DFT results

[ωB97M-V//ωB97X-D3(BJ)] gas-phase dissociation SiCl2(OtBu)⁻ → SiCl2⁻ + OtBu (remark: not checked against measurements): dissociation energy at 0 K = 4.44 eV
[r2SCAN+rVV10//rev-vdW-DF2] surface-bound Al(CH3CH(CH2)CH3)3 on Al3Ti(110) with aluminum termination (remark: the same calculation in rev-vdW-DF2 missed its lab check): adsorption energy (negative if bound) = -1.15 eV, formation energy (against Al(s), CH4(g) and H2(g)) = 7.62 eV
[transition-state theory on r2SCAN+rVV10] one Ne atom on free-standing graphene with a six-atom hole (one ring) (remark: not checked against measurements; rough, by a factor of ten or more; no tunnelling): log10 of the rate of crossing the barrier through the sheet in s⁻¹ (per opening, from the gas at 1 bar, 25 °C) = 5.7, log10 of the prefactor for crossing the barrier through the sheet in s⁻¹ (per opening, from the gas at 1 bar, 25 °C) = 6.8, log10 of the rate of crossing the barrier through the sheet in s⁻¹ (per opening, from the gas at 1 bar, 400 °C) = 6.5, log10 of the prefactor for crossing the barrier through the sheet in s⁻¹ (per opening, from the gas at 1 bar, 400 °C) = 7.0
[PBE0-D3(BJ)/SMD//B3LYP-D4] the aqueous cleavage of the Si-Ge bond of Si(GeH3)F2-GeH3 (a cluster model of SiGe) by OH⁻, 3 further explicit waters, etchant at 1 mol/L, associative path (remark: this method missed its lab check; in ωB97M-V/SMD it lies below a neighboring minimum, so is no barrier from that side): Gibbs energy of the first transition state relative to the separated reactants (Si-O forms and 2 H transfers, 25 °C) = 38.5 kJ/mol
[RPBE//r2SCAN+rVV10] Cl-covered Ir(111) at a coverage of 11.8 Cl atoms/nm², starting from the clean surface, 0.76 nm^2 surface supercell (remark: a rebuilt layer, which a real surface needn't reach; r2SCAN+rVV10 missed its lab check on level shifts): work function = 6.35 eV, change in work function from the unmodified surface = 0.99 eV
[HSE06 at r2SCAN's lattice] rock-salt MgO, defect pair of a B-for-Mg substitution and a B-for-Mg substitution, charge 0, C2 symmetry, local vibrational mode: the highest of 6, shared by the defect's B and B (remark: its lab check passed, but had no case like this; the structure may be metastable in r2SCAN): harmonic wavenumber = 1348 cm-1
[HSE06 on r2SCAN+rVV10 geometries] layered hexagonal (held flat) AlN with Ti on 4.17% of the cation sites and C on 4.17% of the anion sites, stress-free, one quasi-random Al46Ti2C2N46 cell (remark: not checked against measurements): energy relative to the wurtzite phase = 193.1 meV per formula unit
[r2SCAN] amorphous mixed oxide of indium, gallium and zinc in the atomic proportions 3:1:1, Ga atom (neighbours O at 1.87, 1.90, 1.91 and 2.18 Å; H at 1.63 Å; nearest metal Zn at 2.98 Å; 1.63 Å from the defect) at an O vacancy holding one H (charge -1; as H on metal; the missing O was bonded to 3 In and 1 Ga; nearest metals Ga at 1.7 Å, In at 2.4 Å, In at 2.6 Å, In at 2.9 Å and In at 3.4 Å) (remark: such values missed their lab check; a learned potential made the glass; it may ionize in a larger cell; metals trap two of the electrons, and in HSE06 such forms are almost never as stable as charge +1; includes a lasting rearrangement of the glass): quadrupole coupling C_Q of ⁷¹Ga = -13.0 MHz, field-gradient asymmetry η = 0.08
[binary-encounter-Bethe (BEB) theory on Hartree-Fock orbitals with an ωB97M-V threshold] gaseous B(SiH3), name: (silyl)boron (remark: not checked against measurements; a structure keeps a stray imaginary mode): peak total electron-impact ionization cross section = 7.03 Å², electron energy at the peak of the ionization cross section = 57 eV
[rev-vdW-DF2] reaction Mo(N(CH3)2)4* → Mo(CH3NCH2)(N(CH3)2)3* + H* on Si-terminated tetragonal MoSi2(112) precovered with 15.7 Si per nm², cell cross-section 1.65 nm^2 (remark: this method missed its lab check on clean surfaces' barriers; the barrier may be too high, as the path starts above the reactants' lowest state; the layer rearranges into a lower form than its reference; the search may have missed a lower arrangement of the layer; the layer is metastable; the clean surface's value is doubtful; it binds differently on the clean surface): energy of the transition state less that on the clean surface, both relative to the gas = -1.11 eV
[PBEsol + defect scattering theory] CoSi (P213), off-center F on the Co site (remark: not checked against measurements; only the initial slope, as a whole at.% may add far less; may not be converged with the cell's size): residual resistivity in the dilute limit = 783 μΩ cm per at.%
[RPBE//rev-vdW-DF2] SiH3I* → SiH2I* + H* on Ni/Si-terminated NiSi(111) (remark: not checked against measurements): reaction energy (each species adsorbed separately) = -1.20 eV
[ωB97M-V without VV10//ωB97X-D3(BJ)] gaseous SiH2(NsBu2), name: (di-sec-butylamido)dihydridosilicon: dipole moment = 1.85 D
[r2SCAN+rVV10//rev-vdW-DF2] reaction Rh(C2H4)2(Cp)* → Rh(cyclo[CCHCHCHCH])(C2H4)2* + H* on Rh(111) precovered with 5.7 NH per nm², cell cross-section 1.57 nm^2 (remark: the same calculation in rev-vdW-DF2 missed its lab check on clean surfaces' barriers; the slab's lower magnetic state isn't used): activation barrier from the adsorbed reactant = 0.70 eV
[transition-state theory on rev-vdW-DF2//r2SCAN+rVV10] pristine C54-TiSi2(001), reaction RuCpEt(CO)2 → Ru(C5H5)Et(CO)* + CO* (RuCpEt(CO)2 = dicarbonyl(cyclopentadienyl)(ethyl)ruthenium), 10 Pa gas pressure, 1.57 nm² cell (remark: this method missed its lab check on sticking probabilities; a higher saddle may lie on the way; includes a rearrangement of the surface; other bonds change too; the adsorbed molecule has a nearly broken bond; the product can fall back, so it assumes a further step that takes 1 s; the slab has a lower form): log10 of the net rate per site in s⁻¹, ignoring competing reactions (150 °C) = 0.3, log10 of the net rate per site in s⁻¹, ignoring competing reactions (250 °C) = 0.2, log10 of the net rate per site in s⁻¹, ignoring competing reactions (350 °C) = 0.2, log10 of the net rate per site in s⁻¹, ignoring competing reactions (450 °C) = -0.4
[rev-vdW-DF2] reaction Ti(NH2)CpCl* → TiCp(NH)Cl* + H* on N/Ti-terminated TiN(100) (remark: this method puts whole depositions too far uphill): reaction energy (each species adsorbed separately) = 0.52 eV
[transition-state theory on r2SCAN+rVV10] amorphous HfO2, one N2 molecule, at one cell's bottleneck, in a ring of 5 Hf and 5 O atoms, centred 1.69 Å from the nearest atom of the undisturbed glass, closest contact N to O 2.11 Å (remark: not checked against measurements; a learned potential made the glass; bonds of the glass change; for the intact gas, which may also react with the glass; a lower path may be missing; uncertain by an order of magnitude or more; a real film may be far more permeable): log10 of the permeability in mol/(m s Pa) (that cell's, dilute gas, 25 °C) = -96.4, log10 of the permeability in mol/(m s Pa) (that cell's, dilute gas, 200 °C) = -66.4, log10 of the permeability in mol/(m s Pa) (that cell's, dilute gas, 400 °C) = -51.2
[r2SCAN+rVV10] a 5-layer stack of MoS2 in AbA BcB CaC AbA CaC stacking, sites lettered from the bottom, anions in capitals: lattice constant (fixed at the lone layer's) = 3.171 Å, electrostatic potential step (vacuum above minus below) = -112.8 mV, out-of-plane 2D polarization (positive upward) = -0.999 pC/m
[scalar-relativistic r2SCAN] free pair of neutral cesium and hafnium atoms, lowest of the calculated electronic states: highest occupied orbital energy (2.6 Å apart) = -2.55 eV, highest occupied orbital energy (2.8 Å apart) = -2.42 eV, highest occupied orbital energy (3 Å apart) = -2.29 eV
[r2SCAN+rVV10] bare Mo(110) slab, reaction Ta(NMe2)5 → Ta(NMe2)4* + NMe2* (Ta(NMe2)5 = pentakis(dimethylamido)tantalum), simulation cell cross-section 1.12 nm² (remark: the saddle covers only part of the step): Bader charge of the reacting Ta atom at the transition state = 2.63 e, Bader charge of the reacting N atom at the transition state = -1.25 e
[r2SCAN+rVV10] (2×1) Si(001) with H termination everywhere else, band of the umbrella of CH3 bonded to Ge (one mode per cell) at the reacting site after the step SiH3CH3(g) → SiH3* + CH3* (at neighbouring atoms of two dimers in one row (bare Ge and bare Ge)), supercell cross-section 2.4 nm² (remark: the product may have lower forms): harmonic wavenumber = 1229 cm-1, harmonic wavenumber with D in place of H = 949 cm-1
[harmonic transition-state theory on r2SCAN+rVV10//rev-vdW-DF2] reaction SiOCH(CH2N(CH3)2)(CH3)* → dmap* + Si* on Ni-terminated δ-Ni2Si(100) (axes b < a < c), dmap: 1-dimethylamino-2-propoxide (remark: the same calculation in rev-vdW-DF2 missed its lab check on barriers; the saddle has no imaginary mode on a rigid slab): log10 of the forward rate constant in s⁻¹ (200 °C) = 0.2, log10 of the forward rate constant in s⁻¹ (300 °C) = 2.4, log10 of the forward rate constant in s⁻¹ (400 °C) = 3.9
[PBEsol] cluster of 5 molybdenum atoms on the (101) face of α-cristobalite SiO2 bearing 4.9 NH2 groups per square nanometer, lowest-energy geometry found, no chemical reaction with the support (remark: the same calculation in r2SCAN+rVV10 missed its lab check; may include a change of the surface itself; rests on an intact structure that is metastable against reacting with the surface; the surface is metastable, as it has a lower form): binding energy per atom against isolated adatoms (positive if bound) = 3.56 eV, energy to detach one atom as an isolated adatom = 4.39 eV, energy per atom relative to the bulk metal = 3.15 eV, binding energy per atom against free atoms (positive if bound) = 3.97 eV, energy to split into adsorbed clusters of 3 and 2 atoms = 4.15 eV
[r2SCAN] Cd-substituted ZnO in the layered hexagonal phase, kept flat, with Cd at 41.7% cation-site occupancy, zero pressure, one Zn28Cd20O48 SQS (remark: not checked against measurements): lattice constant a = 3.593 Å, lattice constant c = 4.630 Å
[scalar-relativistic r2SCAN] free pair of neutral yttrium and cadmium atoms, lowest of the calculated electronic states: highest occupied orbital energy (2.2 Å apart) = -3.66 eV, highest occupied orbital energy (2.4 Å apart) = -3.54 eV, highest occupied orbital energy (2.6 Å apart) = -3.37 eV, highest occupied orbital energy (2.8 Å apart) = -3.60 eV, highest occupied orbital energy (3 Å apart) = -3.50 eV
[HSE06] B-Nb2O5 (C2/c), interstitial Si (remark: a lower state may be missing; this method missed its lab check on levels): zero phonon line (hole capture at charge +3) = 3.31 eV, relaxation energy (hole capture at charge +3) = 1.04 eV, mean phonon energy (hole capture at charge +3) = 83 meV, lower bound on the Huang Rhys factor (hole capture at charge +3) = 12.5, classical barrier to nonradiative capture (hole capture at charge +3) = 1.24 eV, emission peak if radiative (hole capture at charge +3) = 2.27 eV
[LDA] tetragonal P42/nmc phase of Hf0.5Zr0.5O2 with Y (12.5% of cation sites) and Ge (6.25% of cation sites), charge-balanced by vacancies on 3.12% of the O sublattice, zero pressure, one Hf13Zr13Y4Ge2O62 SQS (remark: the same calculation in r2SCAN+rVV10 missed its lab check): mean static permittivity (at fixed strain) = 32.3, lowest principal static permittivity (at fixed strain) = 28.8, middle principal static permittivity (at fixed strain) = 32.1, highest principal static permittivity (at fixed strain) = 35.9
[BEEF-vdW on rev-vdW-DF2 geometries] hydroxylated α-Al2O3(0001), with 15.3 bridging OH per nm², ordered monolayer of the silanetriol C12H25F3O3Si (O-H* + R-Si(OH)3 → O-Si(OH)2R* + H2O, R = 12,12,12-trifluorododecyl), 3.41 molecules per nm², 2 per cell (remark: not checked against measurements; the silanes aren't cross-linked): reaction energy per molecule (from the uncoated surface and the gas, negative if favourable) = -0.78 eV
[B2GP-PLYP-D3(BJ)//ωB97X-D3(BJ)] the gas-phase dissociative electron attachment e⁻ + C5F10O → CF3CFC(O)CF3 + CF3⁻, parent molecule: perfluoro(3-methyl-2-butanone) (remark: not checked against measurements): thermochemical threshold energy at 0 K = 1.67 eV
[HSE06] Si on Ti's site in a stack of monoclinic HfO2(001) between Ti3AlC(001) electrodes, in the electrode's outer plane at interface 1, at a site bonded to 4 Al + 1 C + 1 O, 7.5×10¹³ per cm² (remark: one site in one model; includes another atom's leaving its site; run without spin): Bader charge of the Si atom = -0.52 e
[LDA] Lu-substituted wurtzite GaN (50% cation-site substitution), zero stress, single Ga24Lu24N48 SQS, lowest-energy unconstrained switching path found, 48 f.u. reversed (remark: not checked against measurements): switching barrier = 56.8 meV per formula unit
[TASK] an O vacancy near the interface of amorphous Al2O3 on amorphous InGaZn4O7, 6.4 Å into the amorphous InGaZn4O7 from interface 1, at a site bonded to 1 Ga + 1 In + 2 Zn (remark: one site in one model; shallow levels aren't counted; a lower structure may be missing): stable charge with the Fermi level at the VBM of amorphous InGaZn4O7 = 2 e, stable charge with the Fermi level at the CBM of amorphous InGaZn4O7 = 0.00 e